compound & case & theory & remark & overall reaction energy per removed atom [eV] \\
\hline
MnCl$_{2}$(10$\bar{1}$4) & reaction Mn* + 2 Cl* + 2 HI(g) → Mn vacancy + MnI2(g) + 2 HCl(g) at a top Mn atom (originally bonded to 5 Cl), cell area 1.58 nm² & rev-vdW-DF2//r²SCAN+rVV10 & r2SCAN+rVV10 missed its lab check on which materials etch & 2.13 \\
alpha-AlF$_{3}$(11$\bar{2}$0) & reaction Al* + 3 F* + 2 Ga(NMe2)3(g) → Al vacancy + AlF(NMe2)2(g) + 2 GaF(NMe2)2(g) at a top Al atom (originally bonded to 5 F), cell area 1.39 nm² & RPBE//r²SCAN+rVV10 & r2SCAN+rVV10 missed its lab check on which materials etch & 2.52 \\
(100)-oriented δ-ZnCl$_{2}$ surface & reaction Zn* + 2 Cl* + 2 H2O(g) → Zn vacancy + Zn(OH)2(g) + 2 HCl(g) at a top Zn atom (originally bonded to 4 Cl), cell area 1.82 nm² & ωB97M-V//r²SCAN+rVV10 & r2SCAN+rVV10 missed its lab check on which materials etch & 4.51 \\
HfF$_{4}$($\bar{1}$11) & reaction Hf* + 4 F* + 3 HCl(g) → Hf vacancy + HfFCl3(g) + 3 HF(g) at a top Hf atom (originally bonded to 6 F), cell area 1.78 nm² & HSE06-D3(BJ)//r²SCAN+rVV10 & r2SCAN+rVV10 missed its lab check on which materials etch & 3.17 \\